First-principles data

We ran r2SCAN+rVV10 on the (101) surface plane of MgCaCl4 in P2/m and found that its γ_surf is 0.36 J/m². We ran r2SCAN+rVV10 on the (20-25) surface plane of AlSi3AsSe6 in R3m (remark: may be polar) and found that its γ_surf is 0.41 J/m². When the (010) surface of Al19VTe10S20 in P1 is calculated with r2SCAN+rVV10, the γ_surf is 0.63 J/m². We ran r²SCAN on the (130) surface plane of GaIn2N3 in Cm (remark: may be polar) and found that its γ_surf is 1.85 J/m². When the (001) surface of HfZr2Cl6 in Cm is calculated with r2SCAN+rVV10, the γ_surf is 0.14 J/m². We ran r²SCAN on the (010) surface of HoWO4Br in P-1 and found that its γ_surf is 0.45 J/m². When the (114) surface plane of Ir2LuB2 in I4/mmm is calculated with PBEsol, the γ_surf is 2.16 J/m². We ran r2SCAN+rVV10 on the (111) surface of half-Heusler ScNiSb in F-43m (no spin) (remark: may be polar) and found that its γ_surf is 1.96 J/m². When the (210) surface plane of IrRhP in P42/mmc is calculated with r²SCAN, the γ_surf is 2.16 J/m². When the (112) surface plane of BiAc2O2 in Cmce is calculated with r²SCAN, the γ_surf is 0.76 J/m². We ran r²SCAN on the (10-1) surface plane of CaSrBa2NaB3N6 in C2/m (remark: may be polar) and found that its γ_surf is 1.04 J/m². When the (010) surface of LaNb3O9 in P212121 is calculated with r²SCAN, the γ_surf is 1.02 J/m². When the (100) surface plane of Sn7GeO16 in Immm is calculated with r²SCAN, the γ_surf is 1.24 J/m². When the (010) surface plane of CoNi2NaO6 in Cm (spin-unpolarized) is calculated with r2SCAN+U+rVV10, the γ_surf is 2.15 J/m². When the (001) surface plane of Au4Li2Cs in P4/mmm is calculated with r²SCAN, the γ_surf is 0.23 J/m². When the (001) surface of Ca5Si3 in I4/mcm is calculated with r²SCAN, the γ_surf is 0.92 J/m². We ran r²SCAN on the (001) surface plane of Cs5Ge3 in P-4b2 and found that its γ_surf is 0.05 J/m². We ran r²SCAN on the (101) surface plane of sodium zinc orthosilicate in Pc and found that its γ_surf is 0.91 J/m². When the (010) surface plane of tungsten(IV) oxide in P21 is calculated with r2SCAN+U (remark: may be polar), the γ_surf is 1.87 J/m². When the (010) surface plane of Zn2PCl in Pna21 is calculated with r²SCAN, the γ_surf is 0.38 J/m². When the (11-20) surface plane of Zr9Hf3O4 in R32 is calculated with r²SCAN, the γ_surf is 1.95 J/m². We ran r²SCAN on the (0001) surface plane of TiLaGe3 in P63/mmc and found that its γ_surf is 1.30 J/m². We ran r2SCAN+rVV10 on the (001) surface plane of zinc antimony nitride in C2/m and found that its γ_surf is 1.61 J/m². When the (112) surface of MoO3 in I-42d is calculated with r²SCAN, the γ_surf is 0.43 J/m².